1. amorphous ternary oxide containing indium and gallium in a mole ratio of 1 to 5, O atom (bonded to 3 Ga at 1.86 to 2.32 Å), non-defective cell, melt-quench realization 5: HSE06 on r2SCAN geometries (remark: such values missed their lab check; a learned potential made the glass; the sign means little, as η is near 1) C_Q (e²qQ/h) of ¹⁷O 5.07 MHz